Q: What does r2SCAN+U and HSE06 give for GeV3O9 (Cc)?
A: The static dielectric constant κ is 10.7.

Q: What does DFT-r2SCAN give for orthorhombic MgSiO3 (magnesium metasilicate) (Pbcn, #60)?
A: The spontaneous polarization is 0.0 μC/cm².

Q: What does DFT-r2SCAN give for monoclinic CuPS3 (C2/m, #12)?
A: The α_e is 0.631, the polaron binding energy for electrons is 27 meV, the e⁻ polaron eff. mass is 1.0 m0, the Frohlich coupling strength for holes is 0.756, the hole-polaron binding energy E_b is 32 meV and the hole polaron effective mass is 1.7 m0.

Q: What does DFT-r2SCAN give for Zn4Be3Si3O12S (P-43n)?
A: The maximum Pockels coefficient r_max is 0.66 pm/V, the maximum electro-optic figure of merit n³r is 3.53 pm/V, the largest n³r divided by the dielectric constant along the field is 0.55 pm/V and the n is 1.751.